{"compound": "wurtzite-derived Zn2PN3", "method": "the study of doping limits (r²SCAN+rVV10, against HSE06's band edges)", "n-type Fermi-level limit below E_C [eV]": 0.73, "p-type doping limit relative to the valence band maximum [eV]": 0.49, "lower of the two doping limits, each measured into the gap from its band edge [eV]": 0.49}
{"compound": "AlCo2Si", "space_group": "Fm-3m, No. 225", "system": "double counting: fixed, kelvin: 600", "method": "r²SCAN+DMFT at 600 K with a fixed double counting", "magnetic-ion contribution to the states at the poorer edge of the DMFT gap (0 if there is no gap or a wide band sets it) [%]": 0.00}
{"compound": "Cr7Se8", "space_group": "C2/m, No. 12", "method": "DFT (r2SCAN)", "B_0 [GPa]": 78}
{"compound": "Bi3OTe3", "space_group": "P63/m", "system": "(10-10) surface", "method": "r²SCAN+rVV10", "E_surf [J/m^2]": 0.4}
{"compound": "RaTaO2N", "space_group": "P4/mmm", "system": "(201) surface", "method": "HSE06, as a correction to r²SCAN+rVV10", "remark": "about 0.9 eV more on a face of like energy", "ionization potential from the HSE06 hybrid functional [eV]": 4.22, "E_vac − E_CBM (HSE06, most stable face) [eV]": 2.86}
{"compound": "Al2Mg2Po5", "space_group": "P-3m1, No. 164", "method": "DFT (r2SCAN)", "atomic volume [Å³ per atom]": 33}
{"compound": "UNi4Zn", "space_group": "F-43m", "system": "(110) surface", "method": "DFT (r2SCAN)", "E_surf [J/m^2]": 1.9}
{"compound": "Ho2TeS2", "space_group": "Immm, No. 71", "system": "(103) face", "method": "DFT (r2SCAN)", "E_surf [J/m^2]": 0.5}
{"compound": "Pd5CuSe8", "space_group": "C2/m, No. 12", "system": "(101) face", "method": "DFT (r2SCAN)", "E_vac − E_F [eV]": 5.4}
{"compound": "TaHf4ScGe4", "space_group": "P4/m, No. 83", "system": "(100) face", "method": "DFT (PBEsol)", "E_surf [J/m^2]": 1.7}
{"compound": "In5TlS7", "space_group": "P2_1/m, No. 11", "method": "DFT (r2SCAN)", "B_0 [GPa]": 45}
{"compound": "In8SbAs7", "space_group": "F-43m, No. 216", "method": "r²SCAN+rVV10", "shear modulus [GPa]": 27, "elastic modulus [GPa]": 71}
{"compound": "BaSe2S", "space_group": "P2_1, No. 4", "system": "(11-1) face", "method": "DFT (r2SCAN)", "E_surf [J/m^2]": 0.3}
{"compound": "Zn2GeS4", "space_group": "I-42m, No. 121", "system": "neutral S-site vacancy, S-rich limit", "method": "DFT (r2SCAN)", "E_form [eV]": 2.4}
{"compound": "TaN8S16As7F48", "space_group": "C2/m, No. 12", "method": "hybrid DFT (HSE06)", "theoretical bandgap [eV]": 3.3}
{"compound": "AgCSeO3F3", "space_group": "R-3, No. 148", "method": "hybrid DFT (HSE06)", "theoretical minimum direct energy gap [eV]": 3.80, "theoretical band gap including spin-orbit coupling [eV]": 3.38}